DFT results

HSE06 ΔSCF on r2SCAN+rVV10 geometries predicts that a surface O atom (bonded to Ga and 3 In; 2.9 Å below the adsorbate-free surface's top heavy atom) beside reacted HF (split into F (on In and Zn) and H (on O)) on pristine surface of amorphous InGaZnO<sub>4</sub> (θ = 0.86 nm⁻²) (remark: its lab check passed, but had no case like this; one small patch, and a learned potential made the glass; other products may be lower) has a core-level O 1s binding energy (from the vacuum level of the adsorbate-free surface, calibrated to one measured line) of 536.49 eV and a core-level O 1s binding-energy shift (relative to the substrate's own line) of 0.44 eV. r2SCAN+rVV10 gives the reaction RuCpEt(CO)2 → Ru(C5H5)Et(CO)* + CO (RuCpEt(CO)2 = dicarbonyl(cyclopentadienyl)(ethyl)ruthenium) on Cu<sub>2</sub>O(100) with 5.6 bridging OH per 100 Å² (model for the native oxide on copper) (1.43 nm² supercell) a length of the new Ru-O bond in the product of 2.22 Å. scalar-relativistic r2SCAN predicts that the Ar + La system (two neutral atoms in free space) (lowest electronic state identified) has a highest occupied orbital energy (0.25 Å apart) of -4.95 eV, a highest occupied orbital energy (0.3 Å apart) of -4.46 eV, a highest occupied orbital energy (0.35 Å apart) of -4.05 eV, a highest occupied orbital energy (0.4 Å apart) of -3.96 eV, a highest occupied orbital energy (0.45 Å apart) of -1.44 eV and a highest occupied orbital energy (0.5 Å apart) of -3.01 eV. RPBE//PBE0-D3(BJ) gives the gas-phase reaction Al(iPr-amd)(CH3)2 → Al(CH3)3 + CH3CH(CH3)NCNCH(CH3)CH3 (iPr-amd: N,N'-diisopropylacetamidinate) (remark: not checked against measurements) a reaction enthalpy at 298 K of 185.7 kJ/mol. harmonic transition-state theory on r2SCAN+rVV10//rev-vdW-DF2 predicts that the surface reaction SiH<sub>2</sub>Cl<sub>2</sub>_ad → SiH<sub>2</sub>Cl_ad + Cl_ad on Si-precovered, Si-terminated C54-TiSi<sub>2</sub>(111) (8.8 Si_ad nm⁻²) (surface cell area 1.36 nm²) (remark: the same calculation in rev-vdW-DF2 missed its lab check on clean surfaces' barriers) has a log10 of the forward rate constant in s⁻¹ (200 °C) of 3.0, a log10 of the forward rate constant in s⁻¹ (300 °C) of 4.6, a log10 of the forward rate constant in s⁻¹ (400 °C) of 5.7, a log10 of the backward rate constant in s⁻¹ (300 °C, per site at unit coverages) of 0.2 and a log10 of the reaction probability per collision from the gas (300 °C) of -8.3. B2GP-PLYP-D3(BJ)//ωB97X-D3(BJ) gives the gas-phase dissociative ionization e⁻ + SiCl2(NCMe) → SiCl2⁺ + MeCN + 2 e⁻ (NCMe: acetonitrile) (remark: not checked against measurements) a thermochemical threshold energy at 0 K of 9.95 eV. ωB97M-V//ωB97X-D3(BJ) predicts that the gas-phase dissociation AlCl3(C2H4)⁺ (in loosely held pieces) → AlCl2(C2H4)⁺ + Cl (remark: not checked against measurements; DFT may falsely share the charge between the ion's pieces) has a dissociation energy at 0 K of 1.48 eV. PBE0-D3(BJ)//ωB97X-D3(BJ) predicts that the gas-phase dissociative electron attachment e⁻ + Mg(OH)(OEt) → Mg(OEt)⁻ + OH (remark: not checked against measurements) has a thermochemical threshold energy at 0 K of 3.19 eV. RPBE-D3//r2SCAN+rVV10 predicts that SiH3(NMe2) adsorbed on amorphous HfO2 with 6.7 F per nm² (molecular adsorption, coverage 0.84 nm⁻²) (remark: not checked against measurements; one small patch, and a learned potential made the glass; the surface is metastable, as it has a lower form) has an adsorption energy (negative if bound) of -1.15 eV. r2SCAN with spin–orbit coupling predicts that orthorhombic H<sub>2</sub>Li<sub>2</sub>Pt [Immm, No. 71] (r²SCAN geometry, a < b < c setting) has a product ρλ of resistivity and mean free path (constant mean free path, along a) of 16.7 ×10⁻¹⁶ Ω m², a product ρλ of resistivity and mean free path (constant mean free path, along b) of 23.0 ×10⁻¹⁶ Ω m², a product ρλ of resistivity and mean free path (constant mean free path, along c) of 485 ×10⁻¹⁶ Ω m² and a product ρλ of resistivity and mean free path (constant mean free path, from the conductivity's mean over directions) of 28.5 ×10⁻¹⁶ Ω m². r2SCAN + transition-state theory with r2SCAN vibrations predicts that cubic AlSc [Pm-3m, No. 221] (Al excess of 0.2 at.%) (remark: this method missed its lab check on diffusion in compounds; a lower path may exist) has a Arrhenius activation energy at 300 °C of the net-transport (not tracer) diffusivity of whole formula units of 1.57 eV, a log10 of the net-transport (not tracer) diffusivity of whole formula units in cm²/s at 100 °C of -27.6, a log10 of the net-transport (not tracer) diffusivity of whole formula units in cm²/s at 300 °C of -20.0, a log10 of the net-transport (not tracer) diffusivity of whole formula units in cm²/s at 400 °C of -17.9, a prefactor of the net-transport (not tracer) diffusivity of whole formula units of 8e-07 cm²/s and an activation volume of the net-transport (not tracer) diffusivity of whole formula units of 1.11 atomic volumes. HSE06-D3//r2SCAN+rVV10 predicts that 2,2,6,6-tetramethyl-3,5-heptanedione (enol) adsorbed on β-Si3N4(0001) with 6.0 F and 6.0 NH per nm² (molecular adsorption, coverage 0.67 nm⁻²) (remark: not checked against measurements) has an adsorption energy (negative if bound) of -0.75 eV. CCSD(T)//ωB97X-D3(BJ) gives the gas-phase DEA reaction AlCl(PH₃) + e⁻ → Al(PH₃)⁻ + Cl (remark: not checked against measurements) a thermochemical threshold energy at 0 K of 4.52 eV. r2SCAN+rVV10//rev-vdW-DF2 predicts that isomerization of the cyclic adsorbate cyclo[CCCHCHCH]* to ring-opened CCHCHCHC* on Rh(211) (remark: the same calculation in rev-vdW-DF2 missed its lab check; the slab's lower magnetic state isn't used) has an activation barrier from the adsorbed reactant of 0.44 eV. RPBE//rev-vdW-DF2 gives the reaction Pt(Cp)* + H* → Pt* + CpH* on Si-terminated PtSi(011) (axes b < a < c) (remark: only an estimate, as no saddle converged) an activation barrier from the separately adsorbed reactants of 1.40 eV. PBEsol on r2SCAN geometries gives an extra Cu atom in organosilicate glass (SiCOH) with one methyl group to three Si (charge +1, Fermi level at mid-gap, mean over cells' lowest sites) (remark: not checked against measurements; the glass is a bond-switching model) a solution energy (against bulk Cu) of 2.35 eV and a solution energy (against a free Cu atom) of -1.73 eV.